According to r²SCAN+rVV10, an unsupported 5-cation-layer ZrO2 (101) slab cleaved from the tetragonal P42/nmc phase (hkl in the 3.6 × 3.6 × 5.2 Å cell setting, 1 H2O/45 Å² adsorbed on each face) (remark: not checked against measurements) has a mean metal–ligand bond length of surface OH species attached to 2 metal centres of 2.23 angstrom and a mean Bader charge q_B of surface OH species shared by 2 metal centres of -0.71 e.